Calculated properties

Q: What does r2SCAN meta-GGA give for Pd<sub>2</sub>NaS<sub>3</sub> (space group #164)?
A: The mean Bader charge (Na) is 0.87 e, the mean Bader charge (Pd) is 0.35 e and the mean Bader charge (S) is -0.52 e.

Q: What does r2SCAN+rVV10 give for GdO<sub>4</sub>I (space group #29)?
A: The mean Bader charge (Gd) is 2.18 e, the mean Bader charge (I) is 2.73 e and the mean Bader charge (O) is -1.23 e.

Q: What does r2SCAN+rVV10 give for Ca<sub>2</sub>AtBr<sub>3</sub> (space group #166)?
A: The mean Bader charge (Ca) is 1.54 e, the mean Bader charge (At) is -0.70 e and the mean Bader charge (Br) is -0.79 e.

Task: estimate the r2SCAN meta-GGA result for CaY5Se6 (space group C2/m).
Answer: mean Bader charge (Ca) 1.41 e, mean Bader charge (Y) 1.70 e and mean Bader charge (Se) -1.65 e

Task: estimate the r2SCAN meta-GGA result for Pd<sub>2</sub>RhTi (space group #123).
Answer: mean Bader charge (Ti) 1.57 e, mean Bader charge (Rh) -0.54 e and mean Bader charge (Pd) -0.52 e

Task: estimate the r2SCAN meta-GGA result for Ti<sub>2</sub>CBi (space group #166).
Answer: mean Bader charge (Ti) 1.47 e, mean Bader charge (C) -2.18 e and mean Bader charge (Bi) -0.75 e

Task: estimate the r2SCAN+U+rVV10 result for Co<sub>2</sub>CaKCl<sub>8</sub> (space group #2).
Answer: mean Bader charge (K) 0.90 e, mean Bader charge (Ca) 1.61 e, mean Bader charge (Co) 1.29 e and mean Bader charge (Cl) -0.64 e

Task: estimate the r2SCAN meta-GGA result for Ga<sub>6</sub>Sc<sub>5</sub>Y (space group #71).
Answer: mean Bader charge (Y) 1.37 e, mean Bader charge (Sc) 1.37 e and mean Bader charge (Ga) -1.37 e

Q: What does r2SCAN meta-GGA give for Li<sub>2</sub>Na<sub>3</sub>IO<sub>6</sub> (space group #12)?
A: The mean Bader charge (Na) is 0.87 e, the mean Bader charge (Li) is 0.90 e, the mean Bader charge (I) is 3.57 e and the mean Bader charge (O) is -1.33 e.

Q: What does r2SCAN+U give for trivanadium pentoxide (space group #13)?
A: The mean Bader charge (V) is 2.04 e and the mean Bader charge (O) is -1.22 e.

Task: estimate the r2SCAN+rVV10 result for RuK<sub>2</sub>Br<sub>4</sub>Cl<sub>2</sub> (space group #12).
Answer: mean Bader charge (K) 0.87 e, mean Bader charge (Ru) 1.22 e, mean Bader charge (Br) -0.49 e and mean Bader charge (Cl) -0.50 e

Task: estimate the r2SCAN meta-GGA result for Co<sub>2</sub>CaB<sub>2</sub>N (space group #139).
Answer: mean Bader charge (Ca) 1.43 e, mean Bader charge (Co) -0.04 e, mean Bader charge (B) 0.44 e and mean Bader charge (N) -2.24 e

Task: estimate the r2SCAN meta-GGA result for PbCa<sub>2</sub>Rb<sub>3</sub>F<sub>9</sub> (space group #164).
Answer: mean Bader charge (Rb) 0.91 e, mean Bader charge (Ca) 1.66 e, mean Bader charge (Pb) 1.58 e and mean Bader charge (F) -0.85 e

Q: What does r2SCAN meta-GGA give for YGdCF<sub>2</sub> (space group #156)?
A: The mean Bader charge (Gd) is 1.90 e, the mean Bader charge (Y) is 2.04 e, the mean Bader charge (C) is -2.24 e and the mean Bader charge (F) is -0.85 e.

Q: What does r2SCAN meta-GGA give for AlFeRu<sub>2</sub> (space group #123)?
A: The mean Bader charge (Ru) is -1.29 e, the mean Bader charge (Fe) is 0.51 e and the mean Bader charge (Al) is 2.07 e.

Q: What does r2SCAN meta-GGA give for Cu3GaGe (space group Pmmn)?
A: The mean Bader charge (Cu) is -0.08 e, the mean Bader charge (Ga) is 0.26 e and the mean Bader charge (Ge) is 0.00 e.

Task: estimate the r2SCAN+rVV10 result for NaK<sub>2</sub>IBr<sub>6</sub> (space group #2).
Answer: mean Bader charge (K) 0.86 e, mean Bader charge (Na) 0.88 e, mean Bader charge (I) 0.75 e and mean Bader charge (Br) -0.56 e

Q: What does r2SCAN+rVV10 give for CsBr<sub>2</sub>Cl<sub>6</sub> (space group #15)?
A: The mean Bader charge (Cs) is 0.89 e, the mean Bader charge (Br) is 0.16 e and the mean Bader charge (Cl) is -0.20 e.

Q: What does r2SCAN+rVV10 give for TaS3 (space group C2/m)?
A: The mean Bader charge (Ta) is 2.06 e and the mean Bader charge (S) is -0.69 e.

Task: estimate the r2SCAN meta-GGA result for Au<sub>4</sub>AgSr<sub>2</sub>Si<sub>3</sub> (space group #115).
Answer: mean Bader charge (Sr) 1.45 e, mean Bader charge (Ag) -0.04 e, mean Bader charge (Au) -0.97 e and mean Bader charge (Si) 0.34 e

Q: What does r2SCAN meta-GGA give for trinickel boride (space group #82)?
A: The mean Bader charge (Ni) is 0.08 e and the mean Bader charge (B) is -0.24 e.

Q: What does r2SCAN+rVV10 give for C<sub>14</sub>H<sub>14</sub>O<sub>3</sub>P<sub>2</sub>S (space group #2)?
A: The mean Bader charge (C) is -0.25 e, the mean Bader charge (H) is 0.09 e, the mean Bader charge (P) is 3.40 e, the mean Bader charge (O) is -1.54 e and the mean Bader charge (S) is 0.05 e.

Q: What does r2SCAN meta-GGA give for Mo2Pt9Zn (space group P4/mmm)?
A: The mean Bader charge (Mo) is 1.26 e, the mean Bader charge (Pt) is -0.36 e and the mean Bader charge (Zn) is 0.75 e.

Task: estimate the r2SCAN+U result for quadruple perovskite Ru<sub>4</sub>Cu<sub>3</sub>PrO<sub>12</sub>.
Answer: mean Bader charge (Pr) 2.22 e, mean Bader charge (Cu) 1.15 e, mean Bader charge (Ru) 1.79 e and mean Bader charge (O) -1.07 e